## Ba2SeTe in P4/mmm, neutral Ba vacancy (next to 4 Se and 2 Te), 32-atom cell
DFT (r2SCAN) results
remark: doubtful: the moment doesn't fit the electron count, so bands are partly filled on this k-mesh
M_tot per cell: 1.83 Bohr magnetons
largest single-site spin moment (m_max): 0.258 Bohr magnetons

## Sr2SbBr in R-3m, neutral Br vacancy, 28-atom cell
DFT (r2SCAN) results
remark: doubtful
M_tot per cell: 1.002 Bohr magnetons

## CoIrO6Pb in P312, neutral vacant O site (Va_O), 27 atoms/cell
DFT-PBEsol results
remark: doubtful: the cells may be in different spin or electronic states, so their differences needn't come from the stated change
M_tot per cell: 0.668 Bohr magnetons

## ordered Mg0.25Cd0.75S0.375Se0.625 in Cm, Au-for-Mg substitution (Au_Mg) (site 1 of 2), on 1 of 4 sublattice sites
DFT (r2SCAN) results
remark: doubtful: the moment doesn't fit the electron count, so bands are partly filled on this k-mesh
M_tot per cell: 0.824 Bohr magnetons
largest single-site spin moment (m_max): 0.203 Bohr magnetons